[rev-vdW-DF2] AlH2(N(CH3)2) adsorbed on Al/Co-terminated CoAl(110) (remark: this method missed its lab check): energy of adsorption (negative = exothermic) = -3.55 eV, formation energy relative to Al(s), CH₄(g), NH₃(g) and H₂(g) = -1.18 eV
[r2SCAN with HSE06 band edges] anatase (TiO₂), molybdenum interstitial defect (remark: a lower state may be missing; a further charge may be stable): highest stable charge state = 6 e, minimum stable charge q_min = 1 e
[r2SCAN+rVV10] Ba-doped SrTiO₃ perovskite (5 Ba replacing Sr per 8 f.u.), one quasi-random cell, stress-free, space group Cm (remark: not checked against measurements): maximum displacement d_max of O from its ideal site = 0.06 Å
[r2SCAN-D4//ωB97X-D3(BJ)] F-loss channel forming SCl⁻ in DEA to gaseous SFCl (remark: not checked against measurements): thermodynamic energy threshold E_thr at 0 K = 1.16 eV